Calculated properties

As measured, SiC (6H, P63mc) has a defect level above the valence band of 300 meV (for B, acceptor) and a defect level above the valence band of 0.65 eV (for B, acceptor).
Q: What does HSE give for B on C's site in 6H-SiC (P63mc) (site 2b at 1/3 2/3 0.04)?
A: The transition level above valence band (0/-1) is 0.74 eV and the transition level below conduction band (0/-1) is 2.18 eV.

Q: What does r²SCAN give for a complex of substitutional As and substitutional Ge (As(C)–Ge(C)) in carbon (Fd-3m) (remark: As_C–Ge_C(-1) is lower with its parts further apart)?
A: The transition level above valence band (0/-1) is 4.63 eV.

Q: What does HSE give for W vacancy in W3Te2Se4 (P-6m2) (site 1a at 0 0 0)?
A: The transition level above valence band (+1/0) is 0.39 eV, the transition level below conduction band (+1/0) is 0.70 eV, the transition level above valence band (0/-1) is 0.78 eV, the transition level below conduction band (0/-1) is 0.31 eV, the transition level above valence band (-1/-2) is 0.99 eV and the transition level below conduction band (-1/-2) is 0.10 eV.

Q: What does HSE give for the Cu interstitial (Cu(i)) in In3PO4 (P6_3) (remark: further charges may be stable)?
A: The transition level above valence band (+1/-1) is 0.99 eV and the transition level below conduction band (+1/-1) is 0.19 eV.

Q: What does HSE give for C vacancy in Y4C7 (P21/c) (site 2a at 0 0 0)?
A: The transition level above valence band (+3/+2) is 0.01 eV, the transition level below conduction band (+3/+2) is 0.33 eV, the transition level above valence band (+2/+1) is 0.33 eV, the transition level below conduction band (+2/+1) is 0.00 eV, the transition level above valence band (+1/0) is 0.33 eV and the transition level below conduction band (+1/0) is 0.00 eV.

Task: estimate the r2SCAN with HSE06 band edges result for a Ni atom occupying a Be lattice site (Ni(Be)) in barylite-1O (BaBe2Si2O7).
Answer: transition level above valence band (+2/+1) 0.12 eV

Task: estimate the r2SCAN with HSE06 band edges result for a Ni atom occupying a Ga lattice site (Ni(Ga)) in rhombohedral lanthanum gallate (R-3c) (remark: further charges may be stable).
Answer: transition level above valence band (+3/+1) 0.16 eV

Task: estimate the HSE result for a Cr atom occupying a Zr site (Cr(Zr)) in ZrO2 glass (avg. over sites) (remark: this method failed its lab check; a learned potential made the glass; the carrier often lies away from the defect).
Answer: transition level above valence band (+2/0) 1.31 eV and transition level below conduction band (+2/0) 3.90 eV